{"formula": "chalcopyrite BeN2Si", "xc": "r²SCAN", "theoretical least direct gap [eV]": 4.20}
{"formula": "CdUO4", "sg": "R-3m", "xc": "HSE06", "theoretical least direct gap [eV]": 3.80}